Computed values

MoSeTe (P63mc) was studied in DFT (LDA), where its theoretical band gap equals 0.63 eV.